## MgCp2 adsorbed on bare monoclinic HfO2(-111), coverage 0.76 per nm², intact
r²SCAN+rVV10 results
remark: partly dissociated, with a bond stretched by over 18%
shortest bond from adsorbate C to surface Hf: 2.57 Å
shortest bond from adsorbate Mg to surface O: 1.92 Å
largest change in Mg-C bond length on adsorption: 1.538 Å
largest change in C-C bond length on adsorption: -0.020 Å